DFT results

Calculations on orthorhombic V5Zn (Cmmm, #65) with PET-MAD-S 1.6 (machine-learned potential) yield a K0 of 147 GPa.
Calculations on cubic Ba2TiSnO6 (Fm-3m, #225) with N12 yield a volume of 13.2 Å³/atom.
Calculations on tetragonal SrYNO (P4/mmm, #123) (lattice parameters set to CaYNO values) with HSE12s yield a computed E_gap of 1.12 eV.
With SevenNet-0+D3(BJ) (machine-learned potential), we obtain for Sr4Sb2O (I4mm) (+1% uniaxial strain along [001]) (remark: doubtful) an energy difference ΔE with respect to the unstrained lattice of 0.531 meV/atom and a uniaxial stress σ (positive in tension) of 0.567 GPa.